Simulation summary

When an inhibitor layer of aniline (bound by aniline → C6H6N* + H*, opening a bond of the surface) on methylated amorphous SiO2 (a model of SiOCH), with 2.8 Si-CH3 and 1.4 OH per nm² (1.45 nm² cell, 0.7 molecules per nm²) is calculated with r2SCAN+rVV10 (remark: one patch of a glass that a learned potential made; sensitive to the site; the slab may have a lower form; this layer may not form), the van der Waals surface coverage is 0.27, the maximum gap diameter, d_max is 9.6 Å and the average layer height above the surface, taken at the molecules' uppermost atoms is 3.7 Å.
We ran r2SCAN+rVV10 on an inhibitor layer of butyl(dimethylamino)dimethylsilane (bound by SiMe2(nBu)(NMe2) → SiC8H20N* + ½ H2) on clean W(110) surface (1.48 nm² supercell, coverage of 0.7 molecules/nm²) and found that its van der Waals surface coverage is 0.39, its maximum gap diameter, d_max is 6.4 Å and its average layer height above the surface, taken at the molecules' uppermost atoms is 5.4 Å.